First-principles data

Within rev-vdW-DF2//r2SCAN+rVV10, the etch step (*Ge)3GeCl + HF(g) → (*Ge)3GeF + HCl(g) (HF replacing Cl) on Ge(111) with a single chlorine atom chemisorbed on each first-layer germanium atom (1.25 nm² surface cell) (remark: r2SCAN+rVV10 missed its lab check on barriers) is found to have a forward barrier from the adsorbed state of 1.04 eV, a TS energy relative to isolated reactants of 0.91 eV and an activation energy of the reverse reaction starting from the adsorbed products of 0.74 eV. Within PBE0-D3(BJ)//ωB97X-D3(BJ), the gas-phase complex of CH3CH2SH with Si(O)(OSiH3)2 prior to their reaction to form Si(OH)(OSiH3)2(SCH2CH3) (singlet; second reactant: a molecular model of a silanone, which is an Si=O; surface modeled: silica) (remark: not checked against measurements) is found to have a H − H(separated reactants) at 298 K of -94.1 kJ/mol. dissociative ionization of gaseous InI3 into InI2 + I⁺ + 2 e⁻ by electron impact was studied in ωB97M-V//ωB97X-D3(BJ) (remark: not checked against measurements), where its thermochemical onset at 0 K equals 12.82 eV. Within r2SCAN+rVV10, layered hexagonal AlN alloyed with Ca and Si (8.33% and 8.33% of the cation sublattice, respectively), flat layers imposed (in-plane cell vectors of the wurtzite phase's (0001) plane scaled by -1% biaxial strain, one special quasi-random Al40Ca4Si4N48 cell) is found to have a mean qB(Al) of 2.52 e, a mean qB(Ca) of 1.33 e, a mean qB(Si) of 3.17 e and a mean qB(N) of -2.47 e.